First-principles data

Task: estimate the DFT-HSE06 result for Sr3Ga (space group P4/mmm).
Answer: elastic constant C33 25.27 GPa, elastic constant C44 14.66 GPa, Poisson's ratio (Hill average) 0.227, longitudinal speed of sound in a polycrystal 3.180 km/s, transverse speed of sound in a polycrystal 1.890 km/s and elastic Debye temperature 178.7 K